First-principles data

ThTlInF6 (P-6) by HSE (remark: doubtful: it includes the strain energy of another functional's geometry) → energy of mixing from ThTl2F6 and ThIn2F6 in the P-62m structure -0.079 meV/atom